First-principles data

Formula & System & Theory & Remark & Total ionization cross section at an incident electron energy of 50 eV [Å²] & Total ionization cross section at an incident electron energy of 70 eV [Å²] & Total ionization cross section at an incident electron energy of 100 eV [Å²] & Total ionization cross section at an incident electron energy of 200 eV [Å²] & Total ionization cross section at an incident electron energy of 500 eV [Å²] & Total ionization cross section at an incident electron energy of 1000 eV [Å²] \\
\hline
gaseous HfH2Cl & name: chlorodihydridohafnium & binary-encounter-Bethe (BEB) theory on G0W0 levels//ωB97X-D3(BJ) & not checked against measurements & 9.42 & 9.52 & 8.93 & 6.76 & 3.84 & 2.30 \\
gaseous Ru(OMe) & name: methoxoruthenium & binary-encounter-Bethe (BEB) theory on G0W0 levels//ωB97X-D3(BJ) & not checked against measurements & 12.7 & 13.3 & 12.9 & 10.4 & 6.20 & 3.78 \\
gaseous Cr(C2H4)(CO)5 & name: pentacarbonyl(ethylene)chromium & binary-encounter-Bethe (BEB) theory on Hartree-Fock orbitals with an ωB97M-V threshold & not checked against measurements; its ionization threshold is unsure & 18.0 & 20.3 & 20.9 & 18.0 & 11.3 & 7.06 \\
gaseous Ru(CO)2 & name: dicarbonylruthenium & binary-encounter-Bethe (BEB) theory on G0W0 levels//ωB97X-D3(BJ) & not checked against measurements & 12.6 & 13.4 & 13.3 & 11.0 & 6.69 & 4.12 \\
gaseous Ni(EtCp) & name: (ethylcyclopentadienyl)nickel & binary-encounter-Bethe (BEB) theory on G0W0 levels//ωB97X-D3(BJ) & not checked against measurements & 21.2 & 22.6 & 22.3 & 18.5 & 11.5 & 7.15 \\
gaseous SnMe2(NH2) & name: amidodimethyltin & binary-encounter-Bethe (BEB) theory on G0W0 levels//ωB97X-D3(BJ) & not checked against measurements & 13.8 & 14.1 & 13.4 & 10.2 & 5.81 & 3.48 \\
gaseous MnCp(CO)2(PH3) & name: dicarbonyl(cyclopentadienyl)(phosphine)manganese & binary-encounter-Bethe (BEB) theory on Hartree-Fock orbitals with an ωB97M-V threshold & not checked against measurements; its ionization threshold is unsure & 21.0 & 22.9 & 23.0 & 19.1 & 11.7 & 7.21 \\